First-principles data

AlN (aluminum nitride) in P63mc, No. 186, N primary knock-on atom (PKA), 192-atom wurtzite supercell at 0 K, primary knock-on atom bound to 4 Al, impulse approx. 3° from [0001] and 69° from aiming at a bonded neighbour, launch line offset 0.2 Å from the Al atom 3.1 Å ahead by r2SCAN molecular dynamics (remark: not checked against measurements; from the kinematics of one head-on collision with a free atom) → lowest H ion impact energy that can deliver the threshold recoil for any residual damage 283 eV, lowest He ion impact energy that can deliver the threshold recoil for any residual damage 102 eV, lowest B ion impact energy that can deliver the threshold recoil for any residual damage 72.0 eV, lowest F ion impact energy that can deliver the threshold recoil for any residual damage 72.5 eV, lowest Ar ion impact energy that can deliver the threshold recoil for any residual damage 92.1 eV, lowest As ion impact energy that can deliver the threshold recoil for any residual damage 133 eV
Al2O3 (alumina), Al primary knock-on atom (PKA), corundum, PKA CN = 6 (O), N = 190 atoms, T = 0 K, impulse ~3° off [0001] and 46° off a PKA→ligand vector, impact parameter b = 0.1 Å for the Al atom 2.6 Å ahead by r2SCAN molecular dynamics (remark: this method missed its lab check in oxides; from the kinematics of one head-on collision with a free atom) → lowest H ion impact energy that can deliver the threshold recoil for any residual damage 187 eV, lowest He ion impact energy that can deliver the threshold recoil for any residual damage 57.8 eV, lowest B ion impact energy that can deliver the threshold recoil for any residual damage 31.8 eV, lowest F ion impact energy that can deliver the threshold recoil for any residual damage 26.8 eV, lowest Ar ion impact energy that can deliver the threshold recoil for any residual damage 27.0 eV, lowest As ion impact energy that can deliver the threshold recoil for any residual damage 33.4 eV
Si (silicon) in Fd-3m, No. 227, Si primary knock-on atom (PKA), 4 Si nearest neighbours, 144-atom supercell at 0 K, initial velocity ~3° from [221] and 19° from the vector to one of those neighbours, aimed to miss the Si atom 2.2 Å ahead by 0.8 Å by r2SCAN molecular dynamics (remark: not checked against measurements; may be too low, as the damage wasn't relaxed; from the kinematics of one head-on collision with a free atom) → lowest H ion impact energy that can deliver the threshold recoil for any residual damage 112 eV, lowest He ion impact energy that can deliver the threshold recoil for any residual damage 34.3 eV, lowest B ion impact energy that can deliver the threshold recoil for any residual damage 18.7 eV, lowest F ion impact energy that can deliver the threshold recoil for any residual damage 15.6 eV, lowest Ar ion impact energy that can deliver the threshold recoil for any residual damage 15.5 eV, lowest As ion impact energy that can deliver the threshold recoil for any residual damage 18.9 eV
Si3N4 (silicon nitride), N primary knock-on atom (PKA), β-Si3N4, 182-atom supercell, T = 0 K, site not on a 3-fold axis, coordinated by 3 Si, initial velocity ≈3° from directly away from one bonded atom, 54° from the vector to a bonded atom and 93° from [0001], N lying 4.2 Å along and 0.2 Å off the recoil line by r2SCAN molecular dynamics (remark: not checked against measurements; from the kinematics of one head-on collision with a free atom) → lowest H ion impact energy that can deliver the threshold recoil for any residual damage 78.6 eV, lowest He ion impact energy that can deliver the threshold recoil for any residual damage 28.5 eV, lowest B ion impact energy that can deliver the threshold recoil for any residual damage 20.0 eV, lowest F ion impact energy that can deliver the threshold recoil for any residual damage 20.2 eV, lowest Ar ion impact energy that can deliver the threshold recoil for any residual damage 25.6 eV, lowest As ion impact energy that can deliver the threshold recoil for any residual damage 37.1 eV
MgO (magnesium oxide) in Fm-3m, No. 225, O primary knock-on atom (PKA), 6 Mg nearest neighbours, 184-atom supercell at 0 K, initial velocity ~3° from [111] and 53° from the vector to one of those neighbours, aimed to miss the Mg atom 3.6 Å ahead by 0.2 Å by r2SCAN molecular dynamics (remark: this method missed its lab check in oxides; from the kinematics of one head-on collision with a free atom) → lowest H ion impact energy that can deliver the threshold recoil for any residual damage 289 eV, lowest He ion impact energy that can deliver the threshold recoil for any residual damage 101 eV, lowest B ion impact energy that can deliver the threshold recoil for any residual damage 67.0 eV, lowest F ion impact energy that can deliver the threshold recoil for any residual damage 65.0 eV, lowest Ar ion impact energy that can deliver the threshold recoil for any residual damage 79.0 eV, lowest As ion impact energy that can deliver the threshold recoil for any residual damage 111 eV